First-principles data

According to Boltzmann equation in PET-MAD, on a structure that the potential relaxed and DFT didn't, tetragonal ZnLaAsO (P4/nmm, tetragonal) (temperature: 300, grain: 20) has a share of the lattice thermal conductivity that is tunnelling between modes at 300 K by the Boltzmann equation in a learned potential of 2.21 %, a share of the heat-carrying phonons' scattering that is by four-phonon collisions at 300 K by the Boltzmann equation in a learned potential of 6.4 %, a free path beyond which half of the heat is carried at 300 K by the Boltzmann equation in a learned potential of 23.7 nm, a lattice thermal conductivity along a at 300 K by the Boltzmann equation in a learned potential of 7.89 W/(m K), a lattice thermal conductivity along b at 300 K by the Boltzmann equation in a learned potential of 7.89 W/(m K) and a lattice thermal conductivity along c at 300 K by the Boltzmann equation in a learned potential of 2.59 W/(m K). At the Boltzmann equation in PET-MAD, on a structure that the potential relaxed and DFT didn't level, LaRhO3 (Pnma) (temperature: 300) shows a share of the lattice thermal conductivity that is tunnelling between modes at 300 K by the Boltzmann equation in a learned potential of 10.03 %, a share of the heat-carrying phonons' scattering that is by four-phonon collisions at 300 K by the Boltzmann equation in a learned potential of 8.1 %, a free path beyond which half of the heat is carried at 300 K by the Boltzmann equation in a learned potential of 13.4 nm, a lattice thermal conductivity along a at 300 K by the Boltzmann equation in a learned potential of 3.65 W/(m K), a lattice thermal conductivity along b at 300 K by the Boltzmann equation in a learned potential of 4.14 W/(m K) and a lattice thermal conductivity along c at 300 K by the Boltzmann equation in a learned potential of 4.38 W/(m K). When LaRhO3 (Pnma) is measured, the thermal conductivity is 1.5 W/(m K) (GdFeO3 type, polycrystal, 300 K).